First-principles data

Task: estimate the DD-PBE0 on HSE06 geometries result for Zn on the Al site in AlN (q = +1, S = 1, approx. Cs point group).
Answer: integrated spin density summed over all Al sites 0.00 electrons, integrated spin density summed over all N sites 1.90 electrons and integrated spin density summed over all Zn sites 0.10 electrons

Q: What does RPBE//r2SCAN+rVV10 give for the etch step (*Si)(*SiH)2SiH + Cl2(g) → (*Si)(*SiH)SiHCl + *SiHCl (Cl2 breaking the Si-Si chain bond) on H-Si(110) surface with each top Si atom singly terminated (periodic slab with a lateral area of 1.25 nm²) (remark: not checked against measurements)?
A: The product energy minus the sum of the isolated reactant energies is -1.07 eV and the net energy change from non-interacting reactants to product at the preferred site among those tested is -1.55 eV.

Task: estimate the DD-PBE0 on HSE06 geometries result for Pd on the Ti site in rutile TiO2 [P42/mnm, no. 136] (charge +2, spin 1, about Cs symmetry, nucleus: Ti with 6 O at 1.82 to 2.18 Å, 2.18 Å from the atom with the most spin, mean of 2 alike) (remark: a lower, rearranged state exists).
Answer: integrated spin magnetization in the atom's Voronoi volume -0.017 electrons

Task: estimate the DD-PBE0 on HSE06 geometries result for F on O's site next to Ga on Hf's site in HfZrO4 [Pc] (polar orthorhombic phase, Hf and Zr in alternate (001) planes, charge -1, spin 1/2, on the O site with 2 Hf and 1 Zr at a mean 2.11 Å, about C1 symmetry, nucleus: Zr with 7 O at 2.01 to 2.30 Å, 3.45 Å from the atom with the most spin) (remark: this charge is never the stable one; the isotropic part is numerically unsure by about 3 MHz; the isotropic part lacks core polarization).
Answer: isotropic hyperfine parameter a for zirconium-91 -2.46 MHz

Task: estimate the rev-vdW-DF2 result for SiH3 adsorbed on Si-terminated tetragonal MoSi2(112) precovered with 3.6 (Cp) per nm² (1.65 nm² cell) (remark: this method missed its lab check on clean surfaces; the layer rearranges into a higher form than its reference, and a lower one may exist; the search may have missed a lower arrangement of the layer; the clean surface's cell may differ in width).
Answer: adsorption energy difference from the bare surface (positive if weaker) 0.55 eV

Task: estimate the harmonic transition-state theory on r2SCAN+rVV10//rev-vdW-DF2 result for the reaction Pt(CH3)2(CO)2* → Pt(CH3)(CO)2* + CH3* on Si-terminated PtSi(011) (axes b < a < c) precovered with 17.7 Pt per nm² (1.58 nm² cell) (remark: the same calculation in rev-vdW-DF2 missed its lab check on clean surfaces' barriers; an adsorbed state may be short-lived; it may split as it lands; may be too fast, as any rise to the separated fragments isn't counted).
Answer: lg(k_fwd/s⁻¹) at 200 °C 8.3, lg(k_fwd/s⁻¹) at 300 °C 9.1 and lg(k_fwd/s⁻¹) at 400 °C 9.7

Q: What does PBEsol ΔSCF on r2SCAN+rVV10 geometries give for a surface O atom (bonded to 3 Hf, and to Ti of the adsorbate; 1.3 Å below the adsorbate-free surface's top heavy atom) beside the adsorbed product of the step O-Ti(OiPr)3* + H2O → O-Ti(OH)(OiPr)2* + iPrOH (earlier: Ti(OiPr)4 binds at O-H and loses OiPr as iPrOH) on hydroxylated monoclinic HfO2(-111), with 2.3 terminal OH and 2.3 bridging OH per nm² (coverage 0.76 per nm²) (remark: its lab check passed, but had no case like this; the product may have lower forms)?
A: The binding energy E_b of the oxygen 1s level with respect to the vacuum level of the surface without adsorbates (calibrated to one measured line) is 535.25 eV and the O 1s core-level shift with respect to the substrate line is -0.10 eV.

Task: estimate the LAK ΔSCF on r2SCAN geometries result for a Ga atom (neighbours O at 1.81, 1.83, 1.87 and 1.88 Å; nearest metal In at 2.93 Å; 3.88 Å from the defect) at interstitial H (charge +1; as a hydroxyl; nearest metals Ga at 2.3 Å, Ga at 2.6 Å, In at 2.6 Å, In at 3.0 Å and Ga at 3.0 Å) in amorphous In-Ga-Zn oxide (In:Ga:Zn = 2:3:1) (remark: not checked against measurements; a learned potential made the glass; without the cell's charged background, about 0.2 eV higher per unit of positive charge).
Answer: core-electron binding energy shift ΔCEBE of Ga 2p from the Ga mean in the defect-free film -0.05 eV

Q: What does TASK on r2SCAN geometries give for AlSb (F-43m) with C replacing 1.56% of the Al atoms (2.7×10²⁰ cm⁻³) (periodic doping, neutral charge state, lattice vectors held at pristine r2SCAN+rVV10 values, SOC off) (remark: not checked against measurements)?
A: The computed ΔE_g on doping (host-like band edges) is -0.045 eV.

Task: estimate the r2SCAN+rVV10 result for the etch step NF3(g) → 2 F (each on 3 Ta) + NF (on 3 Ta) (NF3 breaking its N-F bond) on bare θ-TaN(0001), ending in Ta (0.89 nm² cell) (remark: the surface is metastable, as it has a lower form).
Answer: QTAIM charge of the reacting N atom in the transition state 0.57 e and QTAIM charge of the reacting F atom in the transition state -0.35 e

Task: estimate the rev-vdW-DF2 result for adsorbed CH2CHCH → adsorbed CHCHCH + adsorbed H on η2-CuAl(001) with Al/Cu termination, lattice axes labelled so that b < c < a.
Answer: d_TS(C-H), breaking bond 1.73 angstrom, ν_imag of the transition state (magnitude, slab frozen) 501 1/cm, q_Bader(ads) at the TS -1.99 e and ZPE correction to the forward barrier -0.18 eV

Task: estimate the r2SCAN+rVV10 result for single Na atom on free-standing ML 1H-WS2 with an in-plane S divacancy, both vacancies in the top face at adjacent sites (adsorbed from above).
Answer: nearest-neighbour Na–S distance 3.06 angstrom